* pristine (001) facet of C54-type TiSi$_{2}$, surface Ti atom (bonded to 8 Si, and to Cl of the adsorbate; level with the adsorbate-free surface's top heavy atom; one of 2 alike) beside reacted TiCl4 (split into Cl3Ti (on Si and Ti) and Cl (on Ti)), θ = 0.64 nm⁻²: r2SCAN ΔSCF on r2SCAN+rVV10 geometries (remark: its lab check passed, but had no case like this; the thin slab distorts; the surface is metastable, as it has a lower form; other products may be lower) core-level Ti 2p3/2 binding-energy shift (relative to the substrate's own line) 0.72 eV, initial-state part of the Ti 2p3/2 shift (relative to the substrate's own line) 1.16 eV, final-state (screening) part of the Ti 2p3/2 shift (relative to the substrate's own line) -0.44 eV
* amorphous indium zinc oxide with an atomic In:Zn ratio of 5:1, Zn atom (neighbours O at 1.93, 1.95 and 1.95 Å; H at 1.71 Å; nearest metal In at 2.92 Å; 1.71 Å from the defect) at an O vacancy holding one H (charge +1; as H on metal; the missing O was bonded to 1 In and 2 Zn; nearest metals In at 1.8 Å, Zn at 2.1 Å, Zn at 2.7 Å, In at 3.6 Å and In at 3.6 Å): HSE06 on r2SCAN geometries (remark: such values missed their lab check; a learned potential made the glass) quadrupole coupling C_Q of ⁶⁷Zn -20.3 MHz, field-gradient asymmetry η 0.72
* Ga$_{2}$O$_{3}$ in the amorphous phase, O atom (bonded to 3 Ga; 3.57 Å from the defect) at interstitial H (charge -1; as H on metal; nearest metals Ga at 1.5 Å, Ga at 1.9 Å, Ga at 2.9 Å, Ga at 3.2 Å and Ga at 3.3 Å): HSE06 on r2SCAN geometries (remark: such values missed their lab check; a learned potential made the glass; usually not the lowest form at this charge) quadrupole coupling C_Q of ¹⁷O 5.10 MHz
* Ga1 In1 O4 Zn1 (space group No. 10), Al$_{\mathrm{Ga}}$–O$_{\mathrm{i}}$ center, Ga and Zn ordered in rows, charge +1, spin 1/2, about Cs symmetry, nucleus: Ga with 5 O at 1.89 to 2.06 Å, 4.28 Å from the atom with the most spin: PBEsol on HSE06 geometries quadrupole coupling eQVzz/h of ⁶⁹Ga 14.4 MHz, net spin on the atom (in its Voronoi cell) 0.000 electrons